Relaxed structures from a DFT study of B substituting for Si at the coincidence interface of tetragonal MoSi2(110) with N-terminated WC-type TaN(0001)

They can include metastable forms and reference structures, such as a clean host or a free molecule. Learned potentials proposed many of the starting structures, and made any amorphous part.

A periodic cell (BMo26N36Si51Ta27), relaxed in r2SCAN with the first 30 atoms held:
141
Lattice="9.0347 0 0 4.4959 7.8367 0 0.5034 -0.3891 24.8409" pbc="T T T"
Ta 1.524 0.861 20.766
Ta 4.496 0.863 20.803
Ta 2.999 3.505 20.783
Ta 9.02 3.482 20.843
Ta 4.472 6.081 20.781
Ta 7.511 6.122 20.767
Ta 10.539 6.083 20.791
Ta 7.519 0.87 20.866
Ta 6.007 3.479 20.857
N 9.16 1.657 22.003
N 10.509 4.342 21.984
N 4.483 4.357 21.986
N 7.504 4.51 22
N 12.018 6.946 21.991
N 2.969 1.717 22.114
N 5.902 1.678 22.077
N 5.995 6.963 22.062
N 8.972 6.95 22.118
Mo 2.975 -0.02 23.654
Si 9.589 1.343 23.716
Si 7.448 5.036 23.714
Si 5.285 6.551 23.707
Si 5.327 1.342 23.775
Si 2.987 2.552 23.764
Si 9.707 6.548 23.767
Mo 9.79 3.927 23.936
Mo 7.496 -0.088 23.971
Mo 5.165 3.935 23.969
Si 11.974 5.192 24.121
Si 7.537 2.621 24.21
Si 5.871 7.572 1.19
Si 3.569 1.006 1.254
Si 8.126 0.989 1.31
Mo 10.376 2.328 1.274
Si 3.603 3.63 1.31
Si 5.821 4.967 1.309
Mo 8.104 6.253 1.274
Si 10.359 7.567 1.311
Mo 5.834 2.318 1.35
Si 8.137 3.652 1.414
Si 10.343 4.929 1.356
Mo 12.632 6.255 1.358
Mo 2.47 0.369 3.556
Mo 6.985 0.377 3.584
Si 4.726 1.677 3.593
Si 9.262 1.677 3.565
Si 2.447 2.967 3.556
Si 6.958 2.97 3.599
Mo 4.721 4.284 3.585
Mo 9.239 4.292 3.585
Si 6.985 5.612 3.563
Si 11.516 5.611 3.582
Si 4.705 6.899 3.581
Si 9.21 6.896 3.553
Si 3.578 1.012 5.845
Mo 5.849 2.328 5.85
Mo 10.366 2.326 5.827
Si 3.602 3.645 5.838
Si 8.122 3.641 5.843
Si 5.829 4.935 5.842
Mo 8.105 6.251 5.829
Mo 12.619 6.256 5.85
Si 5.846 7.562 5.838
Si 10.373 7.566 5.844
Si 8.097 1.014 5.861
Si 10.364 4.941 5.857
Mo 2.473 0.367 8.112
Mo 6.991 0.373 8.138
Si 9.246 1.659 8.113
Si 2.426 2.976 8.073
Si 6.974 2.995 8.105
Mo 4.705 4.303 8.103
Mo 9.251 4.287 8.098
Si 6.995 5.616 8.061
Si 9.254 6.886 8.081
Si 4.697 1.682 8.151
Si 11.519 5.607 8.175
Si 4.71 6.898 8.171
B 3.471 0.98 10.136
Mo 10.365 2.266 10.325
Mo 5.826 2.46 10.267
Si 3.514 3.348 10.305
Si 5.963 5.006 10.263
Mo 8.144 6.228 10.276
Si 5.463 0.023 10.373
Si 8.065 1.137 10.408
Si 8.141 3.641 10.355
Si 10.388 4.798 10.395
Mo 12.661 6.205 10.422
Si 6.085 7.592 10.548
Si 4.585 4.438 12.06
Si 6.449 1.174 12.25
Mo 10.73 6.421 12.259
Mo 8.773 -0.045 12.509
Si 8.034 5.764 12.644
Si 10.556 2.609 12.836
N 10.534 4.223 13.727
N 6.025 1.707 13.828
N 2.841 1.837 13.795
N 9.143 1.794 13.761
N 4.532 4.358 13.778
N 7.573 4.48 13.762
N 9.035 6.851 13.758
N 5.919 6.99 13.829
N 11.991 6.922 13.875
Ta 4.468 0.877 14.997
Ta 6.042 3.482 15.007
Ta 8.979 3.523 15.044
Ta 1.503 0.822 15.066
Ta 7.561 0.901 15.084
Ta 3.049 3.493 15.051
Ta 10.521 6.04 15.088
Ta 4.511 6.086 15.062
Ta 7.478 6.141 15.114
N 3.017 1.738 16.512
N 6.016 1.733 16.495
N 9.026 1.74 16.541
N 4.53 4.347 16.502
N 10.521 4.343 16.509
N 7.516 4.36 16.516
N 9.022 6.977 16.509
N 12.025 6.975 16.54
N 5.989 6.961 16.556
Ta 1.501 0.872 17.933
Ta 4.516 0.873 17.92
Ta 3.007 3.478 17.919
Ta 6.014 3.478 17.927
Ta 9.019 3.48 17.937
Ta 4.495 6.091 17.932
Ta 7.509 6.095 17.942
Ta 10.521 6.099 17.937
Ta 7.521 0.871 17.951
N 3.011 1.753 19.333
N 4.506 4.348 19.325
N 10.523 4.349 19.329
N 5.99 6.961 19.329
N 9.025 6.969 19.34
N 12.022 6.966 19.336
N 6.01 1.741 19.37
N 9.031 1.744 19.355
N 7.514 4.353 19.351

A periodic cell (BMo26N36Si51Ta27), relaxed in r2SCAN with the first 30 atoms held:
141
Lattice="9.0347 0 0 4.4959 7.8367 0 0.5034 -0.3891 24.8409" pbc="T T T"
Ta 1.524 0.861 20.766
Ta 4.496 0.863 20.803
Ta 2.999 3.505 20.783
Ta 9.02 3.482 20.843
Ta 4.472 6.081 20.781
Ta 7.511 6.122 20.767
Ta 10.539 6.083 20.791
Ta 7.519 0.87 20.866
Ta 6.007 3.479 20.857
N 9.16 1.657 22.003
N 10.509 4.342 21.984
N 4.483 4.357 21.986
N 7.504 4.51 22
N 12.018 6.946 21.991
N 2.969 1.717 22.114
N 5.902 1.678 22.077
N 5.995 6.963 22.062
N 8.972 6.95 22.118
Mo 2.975 -0.02 23.654
Si 9.589 1.343 23.716
Si 7.448 5.036 23.714
Si 5.285 6.551 23.707
Si 5.327 1.342 23.775
Si 2.987 2.552 23.764
Si 9.707 6.548 23.767
Mo 9.79 3.927 23.936
Mo 7.496 -0.088 23.971
Mo 5.165 3.935 23.969
Si 11.974 5.192 24.121
Si 7.537 2.621 24.21
Si 5.884 7.553 1.19
Si 3.582 0.986 1.257
Si 8.138 0.971 1.311
Mo 10.391 2.308 1.278
Si 3.615 3.612 1.311
Si 5.833 4.948 1.312
Mo 8.117 6.233 1.28
Si 10.371 7.548 1.313
Mo 5.847 2.299 1.354
Si 8.152 3.632 1.415
Si 10.356 4.909 1.358
Mo 12.644 6.236 1.361
Mo 2.495 0.334 3.564
Mo 7.01 0.343 3.589
Si 4.751 1.642 3.596
Si 9.288 1.642 3.567
Si 2.47 2.931 3.561
Si 6.984 2.936 3.599
Mo 4.745 4.248 3.591
Mo 9.263 4.255 3.591
Si 7.01 5.577 3.567
Si 11.54 5.575 3.585
Si 4.729 6.863 3.586
Si 9.234 6.86 3.559
Si 3.611 0.958 5.843
Mo 10.399 2.277 5.842
Si 3.634 3.595 5.846
Si 5.864 4.885 5.843
Mo 8.142 6.194 5.841
Si 8.137 0.965 5.852
Mo 5.885 2.276 5.856
Si 8.157 3.588 5.856
Si 10.397 4.886 5.863
Mo 12.654 6.202 5.854
Si 5.881 7.51 5.85
Si 10.412 7.511 5.851
Mo 2.508 0.3 8.11
Mo 7.041 0.31 8.142
Si 4.763 1.624 8.114
Si 9.292 1.595 8.139
Si 2.47 2.885 8.095
Si 7.022 2.923 8.12
Mo 4.749 4.24 8.113
Mo 9.292 4.212 8.121
Si 7.037 5.545 8.081
Si 9.284 6.831 8.086
Si 11.545 5.532 8.181
Si 4.749 6.833 8.164
Mo 5.851 2.343 10.277
Si 3.567 3.457 10.273
Si 6.019 4.895 10.295
Mo 8.194 6.167 10.303
Si 10.306 7.584 10.321
Si 3.615 0.886 10.387
Mo 10.449 2.155 10.43
Si 8.205 3.558 10.397
Mo 12.684 6.123 10.387
Si 8.128 1.057 10.506
Si 10.408 4.677 10.484
Si 5.937 7.401 10.486
Si 4.582 4.473 12.084
Si 6.385 1.099 12.286
Mo 10.775 6.25 12.349
B 2.331 1.893 12.43
Si 8.11 5.736 12.654
Mo 8.905 0.095 12.751
N 2.935 1.783 13.66
N 5.994 1.714 13.842
N 8.964 1.786 13.835
N 4.53 4.378 13.781
N 7.56 4.504 13.761
N 10.507 4.547 13.805
N 9.021 6.895 13.792
N 5.947 7.002 13.817
N 12.005 6.953 13.923
Ta 1.465 0.903 15.044
Ta 4.467 0.886 15.011
Ta 2.958 3.533 14.968
Ta 6.023 3.51 15.005
Ta 9.023 3.531 14.977
Ta 7.507 0.896 15.124
Ta 4.507 6.119 15.075
Ta 10.492 6.131 15.137
Ta 7.449 6.166 15.106
N 9.011 1.75 16.549
N 2.99 1.776 16.461
N 5.99 1.768 16.511
N 4.498 4.361 16.477
N 7.502 4.376 16.498
N 10.508 4.37 16.503
N 5.962 6.999 16.545
N 8.985 7.002 16.534
N 12.029 7 16.583
Ta 1.489 0.895 17.922
Ta 4.497 0.894 17.922
Ta 2.99 3.496 17.895
Ta 6.002 3.497 17.922
Ta 9.01 3.496 17.922
Ta 4.485 6.106 17.935
Ta 7.494 6.113 17.939
Ta 7.51 0.891 17.967
Ta 10.51 6.115 17.955
N 3.002 1.766 19.325
N 4.494 4.355 19.32
N 7.509 4.362 19.346
N 10.517 4.353 19.324
N 5.984 6.973 19.327
N 9.015 6.98 19.344
N 12.018 6.977 19.344
N 6 1.754 19.373
N 9.027 1.757 19.354

A slab (BMo26N36Si51Ta27), relaxed in r2SCAN with the first 30 atoms held:
141
Lattice="9.0347 0 0 4.4959 7.8367 0 0 0 36.56" pbc="T T F"
Ta 1.524 0.861 13.285
Ta 4.496 0.863 13.322
Ta 2.999 3.505 13.303
Ta 4.472 6.081 13.3
Ta 7.511 6.122 13.287
Ta 10.539 6.083 13.31
Ta 7.519 0.87 13.385
Ta 6.007 3.479 13.376
Ta 9.02 3.482 13.363
N 9.16 1.657 14.522
N 10.509 4.342 14.503
N 4.483 4.357 14.505
N 7.504 4.51 14.52
N 12.018 6.946 14.511
N 2.969 1.717 14.634
N 5.902 1.678 14.597
N 5.995 6.963 14.581
N 8.972 6.95 14.637
Si 9.589 1.343 16.235
Si 7.448 5.036 16.233
Si 5.285 6.551 16.226
Mo 7.471 7.817 16.174
Si 5.327 1.342 16.294
Si 2.987 2.552 16.283
Si 9.707 6.548 16.286
Mo 5.165 3.935 16.488
Mo 9.79 3.927 16.455
Mo 11.992 7.749 16.491
Si 11.974 5.192 16.64
Si 7.537 2.621 16.73
N 6.027 1.749 6.52
N 9.043 1.748 6.514
N 3.018 1.75 6.503
N 4.517 4.361 6.507
N 7.527 4.364 6.513
N 10.538 4.361 6.506
N 6.013 6.973 6.498
N 9.027 6.974 6.504
N 12.038 6.976 6.509
Ta 1.507 0.871 7.495
Ta 4.515 0.873 7.505
Ta 7.528 0.877 7.516
Ta 3.004 3.484 7.493
Ta 6.018 3.485 7.514
Ta 9.023 3.484 7.51
Ta 4.505 6.1 7.492
Ta 7.513 6.101 7.496
Ta 10.524 6.1 7.495
N 3.004 1.74 9.08
N 6.017 1.742 9.1
N 9.018 1.742 9.092
N 4.506 4.349 9.082
N 7.51 4.347 9.091
N 10.519 4.351 9.08
N 5.998 6.965 9.075
N 9.012 6.967 9.081
N 12.021 6.973 9.084
Ta 1.5 0.871 10.449
Ta 2.999 3.482 10.449
Ta 4.496 6.095 10.448
Ta 7.509 6.096 10.45
Ta 4.512 0.871 10.463
Ta 7.522 0.872 10.477
Ta 6.011 3.482 10.474
Ta 9.019 3.482 10.466
Ta 10.52 6.096 10.451
N 5.99 6.96 11.848
N 6.012 1.74 11.904
N 9.031 1.742 11.881
N 3.007 1.754 11.862
N 4.5 4.353 11.856
N 7.516 4.359 11.88
N 10.523 4.353 11.856
N 9.024 6.963 11.864
N 12.022 6.965 11.859
Si 6.376 7.184 18.543
Si 4.073 0.617 18.607
Mo 1.846 1.94 18.634
Mo 8.608 5.864 18.632
Si 8.632 0.6 18.667
Mo 6.337 1.93 18.707
Si 4.107 3.241 18.666
Si 10.847 4.54 18.71
Si 6.326 4.579 18.665
Mo 4.102 5.866 18.713
Si 10.862 7.178 18.667
Si 8.642 3.264 18.768
Si 5.229 1.288 20.943
Si 9.769 1.289 20.925
Si 2.952 2.579 20.909
Si 7.463 2.581 20.944
Mo 5.227 3.895 20.94
Mo 9.743 3.903 20.939
Si 7.489 5.225 20.919
Si 12.021 5.222 20.928
Si 5.215 6.513 20.923
Si 9.713 6.508 20.907
Mo 7.472 7.819 20.913
Mo 11.986 7.826 20.937
Si 4.082 0.628 23.199
Si 8.614 0.628 23.202
Mo 1.839 1.942 23.198
Mo 6.357 1.931 23.195
Si 4.103 3.251 23.188
Si 8.621 3.251 23.181
Si 6.341 4.549 23.196
Si 10.861 4.548 23.19
Mo 4.091 5.872 23.179
Mo 8.607 5.86 23.19
Si 6.36 7.177 23.195
Si 10.872 7.173 23.188
Si 7.467 2.588 25.425
Mo 5.221 3.909 25.414
Mo 9.741 3.895 25.44
Si 2.993 5.211 25.391
Si 5.221 1.306 25.466
Si 9.769 1.294 25.494
Si 2.965 2.587 25.517
Si 7.497 5.218 25.466
Si 5.232 6.52 25.467
Si 9.712 6.508 25.473
Mo 7.461 7.823 25.477
Mo 11.991 7.812 25.476
Si 10.925 4.625 27.486
Mo 6.361 1.975 27.606
Mo 4.152 5.809 27.611
Si 8.546 3.256 27.659
Si 6.364 4.534 27.655
Mo 8.655 5.831 27.689
Si 10.73 7.317 27.712
Si 4.061 0.645 27.762
Si 8.593 0.76 27.751
Mo 1.838 2.019 27.76
Si 4.226 3.183 27.895
Si 6.483 7.126 27.855
B 2.707 3.687 29.207
Si 9.687 3.854 29.639
Mo 11.083 5.919 29.63
Mo 4.717 7.154 29.632
Si 7.1 0.579 29.698
Si 4.215 4.714 30.071

A slab (BMo26N36Si51Ta27), relaxed in r2SCAN with the first 30 atoms held:
141
Lattice="9.0347 0 0 4.4959 7.8367 0 0 0 36.56" pbc="T T F"
Ta 1.524 0.861 13.285
Ta 4.496 0.863 13.322
Ta 2.999 3.505 13.303
Ta 4.472 6.081 13.3
Ta 7.511 6.122 13.287
Ta 10.539 6.083 13.31
Ta 7.519 0.87 13.385
Ta 6.007 3.479 13.376
Ta 9.02 3.482 13.363
N 9.16 1.657 14.522
N 10.509 4.342 14.503
N 4.483 4.357 14.505
N 7.504 4.51 14.52
N 12.018 6.946 14.511
N 2.969 1.717 14.634
N 5.902 1.678 14.597
N 5.995 6.963 14.581
N 8.972 6.95 14.637
Si 9.589 1.343 16.235
Si 7.448 5.036 16.233
Si 5.285 6.551 16.226
Mo 7.471 7.817 16.174
Si 5.327 1.342 16.294
Si 2.987 2.552 16.283
Si 9.707 6.548 16.286
Mo 5.165 3.935 16.488
Mo 9.79 3.927 16.455
Mo 11.992 7.749 16.491
Si 11.974 5.192 16.64
Si 7.537 2.621 16.73
N 6.027 1.749 6.52
N 9.043 1.748 6.514
N 3.018 1.75 6.503
N 4.517 4.361 6.507
N 7.527 4.364 6.513
N 10.538 4.361 6.506
N 6.013 6.973 6.498
N 9.027 6.974 6.504
N 12.038 6.976 6.509
Ta 1.507 0.871 7.495
Ta 4.515 0.873 7.505
Ta 7.528 0.877 7.516
Ta 3.004 3.484 7.493
Ta 6.018 3.485 7.514
Ta 9.023 3.484 7.51
Ta 4.505 6.1 7.492
Ta 7.513 6.101 7.496
Ta 10.524 6.1 7.495
N 3.004 1.74 9.08
N 6.017 1.742 9.1
N 9.018 1.742 9.092
N 4.506 4.349 9.082
N 7.51 4.347 9.091
N 10.519 4.351 9.08
N 5.998 6.965 9.075
N 9.011 6.968 9.081
N 12.021 6.973 9.084
Ta 1.5 0.871 10.449
Ta 2.999 3.482 10.449
Ta 4.496 6.095 10.448
Ta 7.509 6.096 10.45
Ta 4.512 0.871 10.463
Ta 7.522 0.872 10.477
Ta 6.011 3.482 10.474
Ta 9.019 3.482 10.466
Ta 10.52 6.096 10.451
N 5.99 6.96 11.848
N 6.012 1.74 11.904
N 9.031 1.742 11.881
N 3.007 1.754 11.862
N 4.5 4.353 11.856
N 7.516 4.359 11.879
N 10.523 4.353 11.856
N 9.024 6.963 11.864
N 12.022 6.965 11.859
Si 6.377 7.184 18.543
Si 4.073 0.617 18.607
Mo 1.846 1.939 18.632
Mo 8.608 5.864 18.632
Si 8.632 0.6 18.667
Mo 6.338 1.93 18.707
Si 4.107 3.241 18.666
Si 10.847 4.54 18.711
Si 6.326 4.579 18.665
Mo 4.103 5.866 18.712
Si 10.862 7.178 18.667
Si 8.643 3.263 18.769
Si 5.23 1.287 20.944
Si 9.77 1.289 20.923
Si 2.952 2.578 20.908
Si 7.464 2.581 20.946
Mo 5.227 3.895 20.939
Mo 9.744 3.901 20.939
Si 7.49 5.223 20.919
Si 12.02 5.221 20.93
Si 5.215 6.512 20.923
Si 9.714 6.507 20.906
Mo 7.472 7.819 20.913
Mo 11.987 7.825 20.936
Si 4.083 0.627 23.198
Si 8.614 0.628 23.198
Mo 1.838 1.942 23.199
Mo 6.36 1.93 23.195
Si 4.103 3.249 23.184
Si 8.625 3.252 23.189
Si 6.34 4.548 23.197
Si 10.86 4.547 23.197
Mo 4.088 5.872 23.18
Mo 8.609 5.858 23.187
Si 6.359 7.176 23.191
Si 10.871 7.174 23.186
Si 7.47 2.596 25.435
Mo 5.226 3.91 25.404
Si 12.025 5.216 25.397
Si 5.22 1.312 25.462
Si 9.762 1.291 25.487
Si 2.965 2.582 25.512
Mo 9.748 3.895 25.464
Si 7.499 5.217 25.453
Si 5.231 6.519 25.47
Si 9.716 6.5 25.462
Mo 7.461 7.822 25.467
Mo 11.988 7.812 25.474
Si 11.08 4.463 27.541
Mo 6.349 1.992 27.61
Si 6.368 4.538 27.612
Mo 4.156 5.821 27.634
Si 4.059 0.656 27.728
Si 8.538 3.282 27.728
Mo 8.664 5.839 27.681
Si 10.724 7.328 27.666
Si 8.565 0.772 27.759
Mo 1.812 1.954 27.755
Si 6.497 7.114 27.87
Si 4.211 3.238 27.991
B 9.625 4.315 29.124
Mo 10.967 5.911 29.585
Mo 4.694 7.154 29.639
Si 7.039 0.568 29.682
Si 2.17 3.279 29.943
Si 4.078 4.735 30.066

A slab (BMo26N36Si51Ta27), relaxed in r2SCAN with the first 30 atoms held:
141
Lattice="9.0347 0 0 4.4959 7.8367 0 0 0 36.56" pbc="T T F"
Ta 1.524 0.861 13.285
Ta 4.496 0.863 13.322
Ta 2.999 3.505 13.303
Ta 4.472 6.081 13.3
Ta 7.511 6.122 13.287
Ta 10.539 6.083 13.31
Ta 7.519 0.87 13.385
Ta 6.007 3.479 13.376
Ta 9.02 3.482 13.363
N 9.16 1.657 14.522
N 10.509 4.342 14.503
N 4.483 4.357 14.505
N 7.504 4.51 14.52
N 12.018 6.946 14.511
N 2.969 1.717 14.634
N 5.902 1.678 14.597
N 5.995 6.963 14.581
N 8.972 6.95 14.637
Si 9.589 1.343 16.235
Si 7.448 5.036 16.233
Si 5.285 6.551 16.226
Mo 7.471 7.817 16.174
Si 5.327 1.342 16.294
Si 2.987 2.552 16.283
Si 9.707 6.548 16.286
Mo 5.165 3.935 16.488
Mo 9.79 3.927 16.455
Mo 11.992 7.749 16.491
Si 11.974 5.192 16.64
Si 7.537 2.621 16.73
N 6.027 1.749 6.52
N 9.043 1.748 6.514
N 3.018 1.75 6.503
N 4.517 4.361 6.507
N 7.527 4.364 6.513
N 10.538 4.361 6.506
N 6.013 6.973 6.498
N 9.027 6.974 6.504
N 12.038 6.976 6.509
Ta 1.507 0.871 7.495
Ta 4.515 0.873 7.505
Ta 7.528 0.877 7.516
Ta 3.004 3.484 7.493
Ta 6.018 3.485 7.514
Ta 9.023 3.484 7.51
Ta 4.505 6.1 7.492
Ta 7.513 6.101 7.496
Ta 10.524 6.1 7.495
N 3.004 1.74 9.08
N 6.017 1.742 9.1
N 9.018 1.742 9.092
N 4.506 4.349 9.082
N 7.51 4.347 9.091
N 10.519 4.351 9.08
N 5.998 6.965 9.075
N 9.011 6.968 9.081
N 12.021 6.973 9.084
Ta 1.5 0.871 10.449
Ta 2.999 3.482 10.449
Ta 4.496 6.095 10.448
Ta 7.509 6.096 10.45
Ta 4.512 0.871 10.463
Ta 7.522 0.872 10.477
Ta 6.011 3.482 10.474
Ta 9.019 3.482 10.466
Ta 10.52 6.096 10.451
N 5.99 6.96 11.848
N 6.012 1.74 11.904
N 9.031 1.742 11.881
N 3.007 1.754 11.862
N 4.5 4.353 11.856
N 7.516 4.359 11.88
N 10.523 4.353 11.856
N 9.024 6.963 11.864
N 12.022 6.965 11.859
Si 6.377 7.183 18.544
Si 4.073 0.617 18.607
Mo 1.847 1.938 18.631
Mo 8.608 5.864 18.631
Si 8.632 0.599 18.667
Mo 6.338 1.929 18.706
Si 4.107 3.24 18.666
Si 10.847 4.539 18.711
Si 6.327 4.578 18.665
Mo 4.103 5.865 18.712
Si 10.863 7.177 18.668
Si 8.643 3.263 18.769
Si 5.232 1.287 20.945
Si 9.77 1.288 20.921
Si 2.953 2.578 20.908
Si 7.466 2.58 20.948
Mo 5.228 3.894 20.938
Mo 9.745 3.9 20.938
Si 7.49 5.222 20.919
Si 12.02 5.219 20.931
Si 5.215 6.51 20.925
Si 9.715 6.506 20.906
Mo 7.472 7.818 20.914
Mo 11.987 7.824 20.935
Si 4.088 0.628 23.192
Si 8.615 0.627 23.197
Mo 1.838 1.943 23.194
Mo 6.363 1.932 23.198
Si 4.105 3.249 23.185
Si 8.625 3.25 23.193
Si 6.341 4.546 23.199
Si 10.859 4.544 23.203
Mo 4.087 5.868 23.181
Mo 8.611 5.855 23.184
Si 6.358 7.173 23.189
Si 10.873 7.172 23.186
Mo 5.223 3.909 25.416
Si 12.011 5.2 25.412
Si 9.716 6.506 25.448
Mo 7.468 7.815 25.444
Si 5.23 1.313 25.466
Si 9.764 1.29 25.479
Si 2.97 2.581 25.495
Si 7.483 2.603 25.461
Mo 9.745 3.901 25.475
Si 7.495 5.213 25.452
Si 5.224 6.514 25.464
Mo 11.99 7.81 25.473
Mo 6.378 1.997 27.623
Si 10.999 4.438 27.603
Si 6.38 4.531 27.627
Mo 4.123 5.82 27.638
Si 10.732 7.328 27.647
Si 4.077 0.655 27.719
Mo 1.845 1.887 27.688
Mo 8.644 5.876 27.669
Si 8.595 0.755 27.756
Si 6.479 7.123 27.806
Si 4.207 3.21 27.937
Si 8.59 3.253 27.872
B 9.314 4.547 29.286
Mo 10.893 5.936 29.587
Mo 4.692 7.063 29.626
Si 7.056 0.551 29.668
Si 10.809 3.275 29.834
Si 3.934 4.652 30.007

A slab (BMo26N36Si51Ta27), relaxed in r2SCAN with the first 30 atoms held:
141
Lattice="9.0347 0 0 4.4959 7.8367 0 0 0 36.56" pbc="T T F"
Ta 1.524 0.861 13.285
Ta 4.496 0.863 13.322
Ta 2.999 3.505 13.303
Ta 4.472 6.081 13.3
Ta 7.511 6.122 13.287
Ta 10.539 6.083 13.31
Ta 7.519 0.87 13.385
Ta 6.007 3.479 13.376
Ta 9.02 3.482 13.363
N 9.16 1.657 14.522
N 10.509 4.342 14.503
N 4.483 4.357 14.505
N 7.504 4.51 14.52
N 12.018 6.946 14.511
N 2.969 1.717 14.634
N 5.902 1.678 14.597
N 5.995 6.963 14.581
N 8.972 6.95 14.637
Si 9.589 1.343 16.235
Si 7.448 5.036 16.233
Si 5.285 6.551 16.226
Mo 7.471 7.817 16.174
Si 5.327 1.342 16.294
Si 2.987 2.552 16.283
Si 9.707 6.548 16.286
Mo 5.165 3.935 16.488
Mo 9.79 3.927 16.455
Mo 11.992 7.749 16.491
Si 11.974 5.192 16.64
Si 7.537 2.621 16.73
N 6.027 1.749 6.52
N 9.043 1.748 6.514
N 3.018 1.75 6.503
N 4.517 4.361 6.507
N 7.527 4.364 6.513
N 10.538 4.361 6.506
N 6.013 6.973 6.498
N 9.027 6.974 6.504
N 12.038 6.976 6.509
Ta 1.507 0.871 7.495
Ta 4.515 0.873 7.505
Ta 7.528 0.877 7.516
Ta 3.004 3.484 7.493
Ta 6.018 3.485 7.514
Ta 9.023 3.484 7.51
Ta 4.505 6.1 7.492
Ta 7.513 6.101 7.496
Ta 10.524 6.1 7.495
N 3.004 1.74 9.08
N 6.017 1.742 9.1
N 9.018 1.742 9.092
N 4.506 4.349 9.082
N 7.51 4.347 9.091
N 10.519 4.351 9.08
N 5.998 6.965 9.075
N 9.011 6.968 9.081
N 12.021 6.973 9.084
Ta 1.5 0.871 10.449
Ta 2.999 3.482 10.449
Ta 4.496 6.095 10.448
Ta 7.509 6.096 10.45
Ta 4.512 0.871 10.463
Ta 7.522 0.872 10.477
Ta 6.011 3.482 10.474
Ta 9.019 3.482 10.466
Ta 10.52 6.096 10.451
N 5.99 6.96 11.848
N 6.012 1.74 11.904
N 9.031 1.742 11.881
N 3.007 1.754 11.862
N 4.5 4.353 11.856
N 7.516 4.358 11.879
N 10.523 4.353 11.856
N 9.024 6.963 11.864
N 12.022 6.965 11.859
Si 6.377 7.183 18.543
Si 4.073 0.617 18.607
Mo 1.847 1.938 18.633
Mo 8.608 5.864 18.632
Si 8.632 0.6 18.666
Mo 6.338 1.929 18.707
Si 4.107 3.24 18.665
Si 10.847 4.539 18.711
Si 6.326 4.578 18.664
Mo 4.102 5.865 18.713
Si 10.863 7.178 18.667
Si 8.643 3.263 18.769
Si 5.232 1.287 20.945
Si 9.77 1.289 20.922
Si 2.952 2.578 20.907
Si 7.465 2.58 20.948
Mo 5.228 3.893 20.939
Mo 9.743 3.901 20.941
Si 7.49 5.222 20.916
Si 12.02 5.219 20.931
Si 5.214 6.51 20.924
Si 9.714 6.506 20.905
Mo 7.473 7.818 20.915
Mo 11.987 7.825 20.937
Si 4.085 0.628 23.193
Si 8.614 0.627 23.196
Mo 1.838 1.943 23.196
Mo 6.362 1.931 23.202
Si 4.104 3.249 23.183
Si 8.624 3.249 23.195
Si 6.344 4.546 23.192
Si 10.859 4.543 23.207
Mo 4.088 5.867 23.183
Mo 8.61 5.855 23.188
Si 6.358 7.174 23.188
Si 10.875 7.17 23.182
Mo 5.222 3.907 25.407
Si 2.984 5.2 25.422
Si 9.709 6.504 25.435
Si 5.229 1.314 25.465
Si 9.766 1.294 25.473
Si 2.966 2.585 25.5
Si 7.477 2.599 25.471
Mo 9.739 3.904 25.482
Si 7.493 5.212 25.455
Si 5.228 6.514 25.46
Mo 7.463 7.82 25.458
Mo 11.997 7.807 25.472
Mo 6.366 1.963 27.626
Si 6.375 4.524 27.616
Si 10.98 4.512 27.595
Mo 4.152 5.818 27.632
Si 10.676 7.331 27.608
Si 4.052 0.667 27.732
Si 8.596 0.796 27.729
Mo 1.846 1.921 27.723
Mo 8.634 5.872 27.687
Si 6.448 7.111 27.814
Si 4.21 3.244 27.851
Si 8.578 3.256 27.886
B 7.264 0.238 29.213
Mo 10.934 5.989 29.556
Mo 4.623 7.166 29.648
Si 2.045 3.401 29.755
Si 8.904 4.555 29.883
Si 4.05 4.77 30.093
